Simulation summary

According to r2SCAN on HSE06 geometries, N on O's site next to Sn on Si's site in alpha-quartz SiO2 (P3221) (charge 0, spin 1/2, about C1 symmetry, nucleus: O with 2 Si at 1.61 Å, 3.01 Å from the atom with the most spin) has an oxygen-17 quadrupole coupling constant (QCC) of -5.33 MHz and a ∫(ρ↑ − ρ↓) dV over the atom's Voronoi cell of 0.006 electrons.

At the r2SCAN on HSE06 geometries level, a La–vacancy defect pair (LaHf–VO) in monoclinic HfO2 (P2_1/c, no. 14) (charge +2, spin 1/2, on the O site with 3 Hf at a mean 2.08 Å, about C1 symmetry, nucleus: O with 3 Hf at 2.13 to 2.59 Å and 1 O at 2.39 Å, with the most spin) shows an oxygen-17 quadrupole coupling constant (QCC) of -9.48 MHz and a ∫(ρ↑ − ρ↓) dV over the atom's Voronoi cell of 0.630 electrons.

According to r2SCAN on HSE06 geometries, an O monovacancy (VO) in α-Al2O3 (charge +1, spin 1/2, about C2 symmetry, nucleus: O with 4 Al at 1.84 to 1.98 Å, 1.84 Å from the atom with the most spin, mean of 2 alike) has an oxygen-17 quadrupole coupling constant (QCC) of 2.13 MHz and a ∫(ρ↑ − ρ↓) dV over the atom's Voronoi cell of 0.019 electrons.